DFT results

We ran r2SCAN+rVV10 on hexagonal ZrBr₂ (#194) and found that its calculated monolayer Eg,dir − Eg is 0.65 eV, its IP of the freestanding monolayer is 3.87 eV, its vacuum level difference across the freestanding monolayer is 0.00 eV, its calculated bulk-to-monolayer band-gap widening is 0.28 eV and its areal magnetization of an isolated monolayer is 0 μB per nm².
When rhombohedral Pb₃S₂I₂ (#166) is calculated with rev-vdW-DF2, the calculated monolayer Eg,dir − Eg is 0.00 eV, the IP of the freestanding monolayer is 6.02 eV, the vacuum level difference across the freestanding monolayer is 0.00 eV, the calculated bulk-to-monolayer band-gap widening is 0.25 eV and the areal magnetization of an isolated monolayer is 0 μB per nm².
We ran rev-vdW-DF2 on trigonal BiInTe₃ (#156) and found that its calculated monolayer Eg,dir − Eg is 0.11 eV, its IP of the freestanding monolayer is 5.30 eV, its vacuum level difference across the freestanding monolayer is 0.79 eV, its calculated bulk-to-monolayer band-gap widening is 0.20 eV and its areal magnetization of an isolated monolayer is 0 μB per nm².
When triclinic Si(BO₃)Cl (#2) is calculated with vdW-DF-cx, the calculated monolayer Eg,dir − Eg is 0.00 eV, the IP of the freestanding monolayer is 8.02 eV, the vacuum level difference across the freestanding monolayer is 0.46 eV, the calculated bulk-to-monolayer band-gap widening is 0.06 eV and the areal magnetization of an isolated monolayer is 0 μB per nm².
We ran rev-vdW-DF2 on trigonal GeO₂ (#162) and found that its calculated monolayer Eg,dir − Eg is 0.00 eV, its IP of the freestanding monolayer is 8.84 eV, its vacuum level difference across the freestanding monolayer is 0.00 eV, its calculated bulk-to-monolayer band-gap widening is 0.35 eV and its areal magnetization of an isolated monolayer is 0 μB per nm².
When triclinic NaNbOCl₄ (#1) is calculated with rev-vdW-DF2, the calculated monolayer Eg,dir − Eg is 0.01 eV, the IP of the freestanding monolayer is 8.17 eV, the vacuum level difference across the freestanding monolayer is 0.00 eV, the calculated bulk-to-monolayer band-gap widening is 0.06 eV and the areal magnetization of an isolated monolayer is 0 μB per nm².
When monoclinic TlBiSeBr₂ (#11) is calculated with rev-vdW-DF2, the calculated monolayer Eg,dir − Eg is 0.06 eV, the IP of the freestanding monolayer is 6.51 eV, the vacuum level difference across the freestanding monolayer is 0.00 eV, the calculated bulk-to-monolayer band-gap widening is -0.07 eV and the areal magnetization of an isolated monolayer is 0 μB per nm².
When TlAuO (Fmmm) is calculated with rev-vdW-DF2, the calculated monolayer Eg,dir − Eg is 0.32 eV, the IP of the freestanding monolayer is 4.51 eV, the vacuum level difference across the freestanding monolayer is 0.00 eV, the calculated bulk-to-monolayer band-gap widening is 2.17 eV and the areal magnetization of an isolated monolayer is 0 μB per nm².
We ran vdW-DF-cx on rhombohedral SrGe₂Br₆ (#146) and found that its calculated monolayer Eg,dir − Eg is 0.12 eV, its IP of the freestanding monolayer is 6.20 eV, its vacuum level difference across the freestanding monolayer is 1.38 eV, its calculated bulk-to-monolayer band-gap widening is 1.08 eV and its areal magnetization of an isolated monolayer is 0 μB per nm².
When HgCdOCl2 (P3m1) is calculated with rev-vdW-DF2, the calculated monolayer Eg,dir − Eg is 0.00 eV, the IP of the freestanding monolayer is 7.63 eV, the vacuum level difference across the freestanding monolayer is 0.34 eV, the calculated bulk-to-monolayer band-gap widening is 0.31 eV and the areal magnetization of an isolated monolayer is 0 μB per nm².
When trigonal LaMgSnBr (#164) is calculated with r2SCAN+rVV10, the calculated monolayer Eg,dir − Eg is 0.37 eV, the IP of the freestanding monolayer is 4.31 eV, the vacuum level difference across the freestanding monolayer is 0.00 eV, the calculated bulk-to-monolayer band-gap widening is 0.14 eV and the areal magnetization of an isolated monolayer is 0 μB per nm².
When orthorhombic AlOCl (#59) is calculated with DFT (r2SCAN), the calculated monolayer Eg,dir − Eg is 0.28 eV, the IP of the freestanding monolayer is 8.23 eV, the vacuum level difference across the freestanding monolayer is 0.00 eV, the calculated bulk-to-monolayer band-gap widening is 0.23 eV and the areal magnetization of an isolated monolayer is 0 μB per nm².